- orthorhombic Sc4AsP3 [Cmmm, No. 65]: DFT (r2SCAN) atomic volume 19.2 Å^3/atom
- Li4(O2)3 [Cc]: DFT (r2SCAN) Drude plasma frequency 1.35 eV, square root of the mean-square Fermi velocity 1.48 ×10⁵ m/s, λ × ρ_0 43.5 ×10⁻¹⁶ Ω m², lowest plasma frequency ω_p 0.55 eV, ω_p,max 1.88 eV, resistivity scaling figure of merit ρλ for the best axis 24.6 ×10⁻¹⁶ Ω m²
- rhombohedral AgTi3Se6 [R-3, No. 148]: DFT (r2SCAN) elastic constant C15 1.0 GPa
- tetragonal LaZrSn [P4/nmm, No. 129]: DFT (r2SCAN) lanthanum 5d occupation number per atom 2.1, occupied La 5d band centre relative to E_F -1.36 eV, lanthanum 4f occupation number per atom 0.1, occupied La 4f band centre relative to E_F -1.06 eV, zirconium 4d occupation number per atom 3.0, occupied Zr 4d band centre relative to E_F -1.27 eV